| Compound | Symmetry | Functional | Drude plasma frequency [eV] | Root-mean-square Fermi velocity [×10⁵ m/s] | λ × ρ_0 [×10⁻¹⁶ Ω m²] | ω_p,min [eV] | Largest principal plasma frequency [eV] | Product of resistivity and electron mean free path along the most favourable axis [×10⁻¹⁶ Ω m²] |
|---|---|---|---|---|---|---|---|---|
| LaNiP | I41md | DFT (r2SCAN) | 1.85 | 2.13 | 34.0 | 1.68 | 1.93 | 29.6 |